Simulation summary

ordered MoSe₀.₂₅Te₁.₇₅ (P3m1) by r2SCAN+rVV10 -> a-axis lattice constant 3.516 Å, lattice constant c 28.14 Å
AgCuI₂ (11-20) (P3m1), 8.6 Å thick film by PBEsol -> surface energy γ 0.09 J/m²
BaSrTi₂O₆ (R3m), point defect V(Ti)⁰ (site 2 of 2), 30-atom supercell by PBE (remark: doubtful) -> computed energy gap between occupied and unoccupied states 0.185 eV
FeNi3B4 (Amm2), (010) surface, 7.1 Å film by PBE -> DOS near E_F (about ±0.2 eV) 0.428 states/eV per atom, spin polarization around the Fermi energy -4.86 %, maximum local spin moment 1.892 μ_B
Cu3Au-type Pt₃Ni by PBE -> DOS near E_F (about ±0.4 eV) 1.444 states/eV per atom, maximum local spin moment 0.887 μ_B
TiPtSSe₃ (P3m1), point defect V(Se)⁰ (site 3 of 3), 24-atom simulation cell, with respect to the elemental phases by PBE+D3(BJ) -> E_f 1.82 eV
InAlAsSb (R3m), neutral In-on-As antisite, 28-atom cell by PBEsol -> DOS near E_F (about ±0.4 eV) 0.428 states/eV per atom
InAs, slab model of the (110) surface, t ≈ 9 Å, outermost As atoms replaced with P by PBEsol -> mean NN distance 2.564 Å, distance between the outermost atomic planes 6.737 Å, minimum distance d_min from a substitution site to any atom in the rest of the slab 2.548 Å
Zr, (10-11) film, about 10 Å thick by RPBE+SOC -> workfunction 3.70 eV
delafossite YCuO₂ (R-3m), point defect Mg(Cu), 1 of 7 replaced by PBE -> total spin magnetic moment of the cell 0.983 μ_B, maximum local spin moment 0.061 μ_B
CsCdI₂Br (P4/mmm) by PBEsol (remark: doubtful: the cell and its end members may not have kept one structure) -> ΔH_mix relative to CsCdBr₃ (Pm-3m) and CsCdI₃ (Pm-3m) 6.332 meV/atom
PdNiGe₂ (Pmn2₁) by PBE (remark: doubtful: it includes the strain energy of another functional's geometry) -> formation energy -0.33 eV/atom
Mo (Im-3m), point defect Ni(Mo), 1 of 32 replaced by PBE -> a-axis lattice constant 3.154 Å, avg. dopant–NN distance (8 neighbors) 2.745 Å, relative change in volume per atom -0.798 %
MgCdZn2O4 (Amm2), (010) surface, 7.8 Å film by PBEsol -> CBM depth below vacuum 5.53 eV
romarchite (SnO), 2D form, 1 layer thick by LDA -> cleaving energy 0.59 J/m²
Tl2CO (P3m1), (11-20) surface, 7.7 Å film by PBE -> surface energy γ 0.57 J/m²
fluorite-type CoSi₂, point defect Mn(Co), 1 of 8 replaced by AM05 (remark: doubtful: it includes the strain energy of another functional's geometry) -> substitution energy E_sub 1.42 eV
PdNiGaAs (010) (Pmn2₁), 16.9 Å thick film by LDA -> workfunction 5.03 eV
VFeSb (F-43m) by LDA -> computed bandgap energy 0.27 eV
SnS (110) (Pnma), 5.6 Å thick film by PBEsol -> valence band maximum below the vacuum level 5.17 eV; vs measured: SnS (Pnma): ionisation energy = 4.71 eV (single crystal, 300 K, XPS)
Zr₂Zn (100) (I4/mmm), 6.6 Å thick film by r2SCAN -> DOS near E_F (about ±0.2 eV) 1.387 states/eV per atom
ordered Ge₀.₅Si₂.₅N₄ (Pm) by HSE06@PBE -> computed widest DOS gap near the Fermi level E_F 5.718 eV, computed energy gap between occupied and unoccupied states 5.718 eV
ordered In₀.₅Al₀.₅N (Cm), with +1% equibiaxial strain parallel to (10-10) in the ordered crystal's frame by PBEsol -> a-axis lattice constant 5.684 Å, unit-cell edge length b 3.340 Å, lattice constant c 5.503 Å
orthorhombic NiGe (Pnma), (100) surface, 8.0 Å film by PBEsol -> surface energy γ 2.02 J/m²
ordered Ge₀.₇₅Si₀.₂₅ (P3m1), point defect P(Si) (site 2 of 2), 1 of 8 replaced by PBEsol -> substitution energy E_sub 0.24 eV
NbWSe₄ (C2/m), 2D form, 1 layer thick by PBE -> DOS near E_F (about ±0.2 eV) 0.583 states/eV per atom
ScSbO₄ (I-4), point defect Cd(Sc), 1 of 8 replaced by r2SCAN+D3(BJ)-ATM -> total spin magnetic moment of the cell 1 μ_B, maximum local spin moment 0.172 μ_B
scheelite HfGeO₄, point defect Zr(Hf), 1 of 4 replaced by PBE -> a-axis lattice constant 4.903 Å, lattice constant c 10.65 Å, avg. dopant–NN distance (8 neighbors) 2.222 Å, relative change in volume per atom 0.259 %
rutile HfO₂ (110), 10.4 Å thick film by MACE-MPA-0 (machine-learned potential) -> surface energy γ 1.00 J/m²
rock salt LiCl (001), 12.8 Å thick film by PBEsol -> valence band maximum below the vacuum level 7.04 eV
akimotoite (MgSiO₃), (0001) surface, 9.1 Å thick film by HSE06@PBE -> computed bandgap energy 5.40 eV; vs measured: bulk MgSiO3 (enstatite, Pbca): band gap = 8.8 eV (300 K, normal-incidence specular reflectance)
chalcopyrite CuGaSe₂ (I-42d), point defect Mn(Cu), -1.6% biaxial strain in the (001) plane, 1/8 doping by PBE (remark: doubtful: it includes the strain energy of another functional's geometry) -> substitution energy E_sub 0.75 eV